r²SCAN run on Si2ON2 (Cmc2_1, #36), Pd on the Si site (Pd_Si) (remark: the spin is unsure) finished: no. of unpaired e⁻ (charge +2) = 0.0, no. of unpaired e⁻ (charge +1) = 1, no. of unpaired e⁻ (charge -1) = 1, no. of unpaired e⁻ (charge -3) = 1, no. of unpaired e⁻ (charge -4) = 0.0, local magnetic moment on the Pd atom in charge state +1, within its PAW sphere = 0.34 Bohr magnetons